Calculated properties

r²SCAN+rVV10 predicts that the reaction GeH3SiH3(g) + H* → SiH3* + GeH4(g) (exchange with a surface group; the molecule's Si atom gives one of its own H atoms to the leaving group, and takes the surface's) at a surface Si atom on hydrogen-passivated silicon (110) surface (1.25 nm² supercell) (remark: not checked against measurements) has a reactant E_ad (negative for exothermic adsorption) of -0.24 eV, an overall reaction energy ΔE (isolated reactants → isolated products) of -0.05 eV, an energy of the adsorbed products relative to the separated reactants, prior to desorption of -0.20 eV and an energy required to desorb the gaseous product of 0.15 eV.